Formula & Symmetry & Theory & Result \\
\hline
LaNi$_4$Sn$_2$Y & #187 & r²SCAN & La 5d orbital occupancy per atom 2.2; normalized first moment of the occupied La 5d projected density of states about E$_F$ -2.32 eV; La 4f orbital occupancy per atom 0.2; normalized first moment of the occupied La 4f projected density of states about E$_F$ -1.60 eV; Y 4d orbital occupancy per atom 2.1; normalized first moment of the occupied Y 4d projected density of states about E$_F$ -2.53 eV \\
Bi$_2$Pt$_3$ & #72 & r²SCAN & Pt 5d orbital occupancy per atom 9.1; normalized first moment of the occupied Pt 5d projected density of states about E$_F$ -3.11 eV; Bi 6s orbital occupancy per atom 1.8; normalized first moment of the occupied Bi 6s projected density of states about E$_F$ -11.25 eV; Bi 6p orbital occupancy per atom 3.0; normalized first moment of the occupied Bi 6p projected density of states about E$_F$ -4.15 eV \\
CeIrSi2 & Cmcm & r²SCAN & Si 3p orbital occupancy per atom 2.7; normalized first moment of the occupied Si 3p projected density of states about E$_F$ -3.53 eV \\
Pd$_9$SbZn$_2$ & #123 & r²SCAN & Pd 4d orbital occupancy per atom 9.4; normalized first moment of the occupied Pd 4d projected density of states about E$_F$ -2.64 eV; Zn 3d orbital occupancy per atom 10; normalized first moment of the occupied Zn 3d projected density of states about E$_F$ -6.90 eV; Sb 5s orbital occupancy per atom 1.6; normalized first moment of the occupied Sb 5s projected density of states about E$_F$ -9.66 eV \\
Cu$_4$Ga$_8$Yb & #139 & r²SCAN & Ga 4s orbital occupancy per atom 1.1; normalized first moment of the occupied Ga 4s projected density of states about E$_F$ -6.79 eV; Ga 4p orbital occupancy per atom 2.2; normalized first moment of the occupied Ga 4p projected density of states about E$_F$ -4.44 eV \\
LaRuSn$_3$ & #107 & r²SCAN & La 5d orbital occupancy per atom 2.1; normalized first moment of the occupied La 5d projected density of states about E$_F$ -2.26 eV; La 4f orbital occupancy per atom 0.2; normalized first moment of the occupied La 4f projected density of states about E$_F$ -1.34 eV; Ru 4d orbital occupancy per atom 7.6; normalized first moment of the occupied Ru 4d projected density of states about E$_F$ -2.08 eV \\
C$_{11}$H$_{17}$NO$_4$ & #9 & r²SCAN+rVV10 & C 2p orbital occupancy per atom 2.8; occupied C 2p band center relative to the valence band maximum -4.16 eV; H 1s orbital occupancy per atom 0.8; occupied H 1s band center relative to the valence band maximum -5.28 eV; O 2p orbital occupancy per atom 4.6; occupied O 2p band center relative to the valence band maximum -3.47 eV \\
Sr3AgSbO6 & R-3c & r²SCAN & Ag 4d orbital occupancy per atom 9.9; occupied Ag 4d band center relative to the valence band maximum -2.11 eV; Sb 5s orbital occupancy per atom 0.7; occupied Sb 5s band center relative to the valence band maximum -7.78 eV; Sb 5p orbital occupancy per atom 1.1; occupied Sb 5p band center relative to the valence band maximum -4.58 eV \\
CsCo2InCl8 & R-3 & r²SCAN+U+rVV10 & In 5p orbital occupancy per atom 1.4; Cl 3p orbital occupancy per atom 5.5; occupied Cl 3p band center relative to the valence band maximum -2.07 eV \\
C$_{11}$H$_8$Br$_2$ & #4 & r²SCAN+rVV10 & C 2p orbital occupancy per atom 3.1; H 1s orbital occupancy per atom 0.7; occupied H 1s band center relative to the valence band maximum -6.17 eV; Br 4p orbital occupancy per atom 5.1; occupied Br 4p band center relative to the valence band maximum -2.47 eV \\
HfCoBN & P4/nmm & r²SCAN & N 2p orbital occupancy per atom 4.1; normalized first moment of the occupied N 2p projected density of states about E$_F$ -5.72 eV \\
FeMo$_8$ & #139 & r²SCAN & Mo 4d orbital occupancy per atom 5.2; normalized first moment of the occupied Mo 4d projected density of states about E$_F$ -2.85 eV; Fe 3d orbital occupancy per atom 6.5; normalized first moment of the occupied Fe 3d projected density of states about E$_F$ -3.16 eV \\
CuF$_7$Li$_3$ & #8 & r²SCAN & Cu 3d orbital occupancy per atom 8.6; occupied Cu 3d band center relative to the valence band maximum -4.05 eV; F 2p orbital occupancy per atom 5.6; occupied F 2p band center relative to the valence band maximum -2.02 eV \\
SrPt & P63/mmc & r²SCAN & Pt 5d orbital occupancy per atom 9.4; normalized first moment of the occupied Pt 5d projected density of states about E$_F$ -2.75 eV \\
FeNbV & #74 & r²SCAN & Nb 4d orbital occupancy per atom 4.3; normalized first moment of the occupied Nb 4d projected density of states about E$_F$ -2.04 eV; V 3d orbital occupancy per atom 3.9; normalized first moment of the occupied V 3d projected density of states about E$_F$ -1.88 eV; Fe 3d orbital occupancy per atom 6.7; normalized first moment of the occupied Fe 3d projected density of states about E$_F$ -2.60 eV \\
YNiZn & Pnma & r²SCAN & Y 4d orbital occupancy per atom 2.4; normalized first moment of the occupied Y 4d projected density of states about E$_F$ -2.21 eV; Ni 3d orbital occupancy per atom 9.0; normalized first moment of the occupied Ni 3d projected density of states about E$_F$ -1.80 eV; Zn 3d orbital occupancy per atom 9.9; normalized first moment of the occupied Zn 3d projected density of states about E$_F$ -7.23 eV \\
BS$_3$Zr$_4$ & #65 & r²SCAN & Zr 4d orbital occupancy per atom 3.0; normalized first moment of the occupied Zr 4d projected density of states about E$_F$ -3.41 eV; B 2p orbital occupancy per atom 2.6; normalized first moment of the occupied B 2p projected density of states about E$_F$ -2.65 eV; S 3p orbital occupancy per atom 4.6; normalized first moment of the occupied S 3p projected density of states about E$_F$ -5.63 eV \\
CaIrIn2Ga2 & Pmma & r²SCAN & Ir 5d orbital occupancy per atom 8.1; normalized first moment of the occupied Ir 5d projected density of states about E$_F$ -3.03 eV; In 5s orbital occupancy per atom 1.1; normalized first moment of the occupied In 5s projected density of states about E$_F$ -5.74 eV; In 5p orbital occupancy per atom 2.3; normalized first moment of the occupied In 5p projected density of states about E$_F$ -2.90 eV \\
B$_{15}$BaK$_7$O$_{30}$Y$_2$ & #155 & r²SCAN & K 3p orbital occupancy per atom 6.0; occupied K 3p band center relative to the valence band maximum -11.25 eV; Ba 5p orbital occupancy per atom 5.9; occupied Ba 5p band center relative to the valence band maximum -10.11 eV; Y 4d orbital occupancy per atom 1.1; occupied Y 4d band center relative to the valence band maximum -2.53 eV \\
AlGa$_4$Pt$_3$Sr$_2$ & #115 & r²SCAN & Al 3p orbital occupancy per atom 2.3; normalized first moment of the occupied Al 3p projected density of states about E$_F$ -3.55 eV \\
Al$_2$AuPt & #99 & r²SCAN & Pt 5d orbital occupancy per atom 9.1; normalized first moment of the occupied Pt 5d projected density of states about E$_F$ -3.66 eV; Au 5d orbital occupancy per atom 9.6; normalized first moment of the occupied Au 5d projected density of states about E$_F$ -5.65 eV; Al 3p orbital occupancy per atom 2.2; normalized first moment of the occupied Al 3p projected density of states about E$_F$ -4.41 eV \\
As$_3$Ni$_{12}$Zn & #123 & r²SCAN & Ni 3d orbital occupancy per atom 8.9; normalized first moment of the occupied Ni 3d projected density of states about E$_F$ -2.14 eV; Zn 3d orbital occupancy per atom 10; normalized first moment of the occupied Zn 3d projected density of states about E$_F$ -7.37 eV; As 4s orbital occupancy per atom 1.7; normalized first moment of the occupied As 4s projected density of states about E$_F$ -12.81 eV \\
AlCu$_2$FeO$_7$Sr$_2$ & #46 & r²SCAN+U & Cu 3d orbital occupancy per atom 9.2; occupied Cu 3d band center relative to the valence band maximum -3.57 eV; Fe 3d orbital occupancy per atom 5.7; occupied Fe 3d band center relative to the valence band maximum -4.98 eV; Al 3p orbital occupancy per atom 0.7; occupied Al 3p band center relative to the valence band maximum -4.19 eV \\
C$_8$H$_{14}$Cl$_2$N$_{10}$ & #2 & r²SCAN+rVV10 & C 2p orbital occupancy per atom 2.4; occupied C 2p band center relative to the valence band maximum -5.77 eV; H 1s orbital occupancy per atom 0.5; occupied H 1s band center relative to the valence band maximum -7.36 eV; N 2p orbital occupancy per atom 3.6; occupied N 2p band center relative to the valence band maximum -5.99 eV \\